At the PBE level, FeSi-type RuSi [P213] (-0.75% uniaxial strain along [001]) shows a density of 8.073 g/cm³, a mean distance to the nearest neighbour of 2.399 Å, a shortest distance from Ru to its first shell of neighbours of 2.399 Å, a longest distance from Ru to its first shell of neighbours of 2.904 Å and a mean transverse strain of 0.282 %. Experimentally, unstrained RuSi (FeSi type, P213) has a density of 8.25 g/cm³.

According to rev-vdW-DF2, Sn2ReMoSe8 [P3m1] has a density of 6.971 g/cm³, a mean distance to the nearest neighbour of 2.655 Å, a lattice constant a of 3.563 Å, a lattice constant c of 24.94 Å and a mean distance from the Se site to its 3 nearest neighbours of 2.657 Å.

At the r²SCAN level, Mg3Bi [Pm-3m] shows a density of 4.896 g/cm³, a mean distance to the nearest neighbour of 3.233 Å, a lattice constant a of 4.572 Å and a mean distance from the Bi site to its 12 nearest neighbours of 3.233 Å.

At the PBEsol level, cubic zirconium nitride (-3% biaxial strain in the (001) plane) shows a density of 7.769 g/cm³, a mean distance to the nearest neighbour of 2.209 Å, a shortest distance from Zr to its first shell of neighbours of 2.209 Å, a longest distance from Zr to its first shell of neighbours of 2.305 Å and a strain normal to the (001) plane of 1.212 %. When unstrained ZrN (fcc, Fm-3m) is measured, the density is 7.09 g/cm³.

According to PBE, HgCu3C [Pm-3m] (+1.2% biaxial strain in the (001) plane) has a density of 10.25 g/cm³, a mean distance to the nearest neighbour of 2.173 Å, a shortest distance from Cu to its first shell of neighbours of 1.985 Å, a longest distance from Cu to its first shell of neighbours of 2.028 Å and a strain normal to the (001) plane of -0.963 %.

According to rev-vdW-DF2, CdSiAsCl [P3m1] has a density of 4.067 g/cm³, a mean distance to the nearest neighbour of 2.534 Å, a lattice constant a of 4.162 Å, a lattice constant c of 13.65 Å and a mean distance from the As site to its first shell of neighbours of 2.518 Å.

At the PBE level, MoCoNi2 [F-43m] shows a density of 9.446 g/cm³, a mean distance to the nearest neighbour of 2.496 Å, a lattice constant a of 5.764 Å and a mean distance from the Mo site to its 8 nearest neighbours of 2.496 Å.

According to rev-vdW-DF2, ordered W0.5Mo0.5Te2 [Pmma] has a density of 8.531 g/cm³, a mean distance to the nearest neighbour of 2.740 Å, a lattice constant a of 14.09 Å, a lattice constant b of 3.550 Å, a lattice constant c of 6.149 Å and a mean distance from the Te site to its 3 nearest neighbours of 2.741 Å.

According to r²SCAN, NbP (niobium phosphide) [Fm-3m] has a density of 6.339 g/cm³, a mean distance to the nearest neighbour of 2.532 Å, a lattice constant a of 5.063 Å and a mean distance from the P site to its 6 nearest neighbours of 2.532 Å. Experimentally, NbP (tetragonal, I41md) has a density of 6.5 g/cm³ (298 K).

According to rVV10, GeSc3SbS7 [P3m1] has a density of 3.434 g/cm³, a mean distance to the nearest neighbour of 2.607 Å, a lattice constant a of 3.812 Å, a lattice constant c of 21.27 Å and a mean distance from the Sc site to its 6 nearest neighbours of 2.638 Å.

According to PBEsol, Sc2GeSiO7 [Cm] has a density of 3.824 g/cm³, a mean distance to the nearest neighbour of 1.753 Å, a lattice constant a of 6.477 Å, a lattice constant b of 8.613 Å, a lattice constant c of 4.823 Å and a β of the conventional cell of 102.4 °.

According to PBE, delta-hafnium nitride has a density of 13.64 g/cm³, a mean distance to the nearest neighbour of 2.271 Å, a lattice constant a of 4.542 Å and a shortest distance from Hf to another atom of 2.271 Å. When HfN (Fm-3m) is measured, the density is 13840 kg/m³ and a = 4.51 Å (NaCl type, powder, 302 K, X-ray diffraction).

At the PBEsol level, TiPbSr2O6 [P4/mmm] shows a density of 6.518 g/cm³, a mean distance to the nearest neighbour of 2.149 Å, a lattice constant a of 5.725 Å, a lattice constant c of 4.090 Å and a mean distance from the Pb site to its 6 nearest neighbours of 2.097 Å.

According to PBEsol, PtSi [P63mc] has a density of 9.848 g/cm³, a mean distance to the nearest neighbour of 2.322 Å, a lattice constant a of 3.524 Å, a lattice constant c of 6.998 Å and a shortest distance from Pt to another atom of 2.322 Å. Experimentally, PtSi (orthorhombic, Pnma) has a density of 12.4 g/cm³ (298 K).

According to PBEsol, Hf2SnGeO8 [C2/m] has a density of 8.900 g/cm³, a mean distance to the nearest neighbour of 2.026 Å, a lattice constant a of 12.46 Å, a lattice constant b of 3.435 Å, a lattice constant c of 5.959 Å and a β of the conventional cell of 98.27 °.

According to LDA, CdPbTe2 [P3m1] has a density of 6.244 g/cm³, a mean distance to the nearest neighbour of 2.849 Å, a lattice constant a of 4.527 Å, a lattice constant c of 8.612 Å and a mean distance from the Te site to its first shell of neighbours of 2.888 Å.